First-principles data

YSc$_2$HfP$_4$ (space group P2/m) was studied in r²SCAN, where its elastic tensor component C$_{46}$ equals 20.8 GPa.
Within r²SCAN, Au$_3$SnBi (space group P2$_1$/c) is found to have a number of electrons in occupied 5d states per Au atom of 9.7, a centre of gravity of the occupied Au 5d states with respect to the Fermi energy of -4.67 eV, a number of electrons in occupied 5s states per Sn atom of 1.7, a centre of gravity of the occupied Sn 5s states with respect to the Fermi energy of -7.02 eV, a number of electrons in occupied 5p states per Sn atom of 2.5 and a centre of gravity of the occupied Sn 5p states with respect to the Fermi energy of -3.51 eV.
Within r²SCAN, Ag$_2$HgOCl$_2$ (space group Cmc2$_1$) is found to have an effective mass of electrons of 0.46 m₀.
La$_5$Ru$_2$Ag (space group I4/mcm) was studied in r²SCAN, where its maximum ρλ over the transport axes equals 25.9 ×10⁻¹⁶ Ω m².
SnVO$_2$ (space group C2/m) was studied in r²SCAN+U, where its average atomic basin volume of tin from Bader analysis equals 21.1 Å3, its average atomic basin volume of vanadium from Bader analysis equals 8.2 Å3 and its average atomic basin volume of oxygen from Bader analysis equals 12.6 Å3.
La$_5$Ru$_2$Sn (space group I4/mcm) was studied in r²SCAN, where its E$_f$ equals -0.48 eV per atom.
Na$_3$Pu$_3$SbSe$_8$ (space group R-3m) was studied in r²SCAN+rVV10, where its magnetization M equals 0.93 μ_B/atom.
FeNi6Ag (space group P4/mmm) was studied in r²SCAN, where its CIE 1976 lightness equals 87, its redness (a*) equals -2, its color parameter b* equals 4 and its chroma C* equals 5.
Sr$_2$Zn$_5$Ga (space group Cmcm) was studied in r²SCAN, where its average atomic basin volume of strontium from Bader analysis equals 19.3 Å3, its average atomic basin volume of zinc from Bader analysis equals 20.8 Å3 and its average atomic basin volume of gallium from Bader analysis equals 29.7 Å3.
Ba$_2$SrCu$_2$ (space group P4/mbm) was studied in r²SCAN, where its average volume per atom equals 35.5 A^3/atom.
Within r²SCAN, FeB-type YPt (space group Pnma) is found to have an average volume per atom of 22.1 A^3/atom.
Y$_4$PdC$_2$ (space group Cmcm) was studied in r²SCAN, where its average volume per atom equals 20.4 A^3/atom.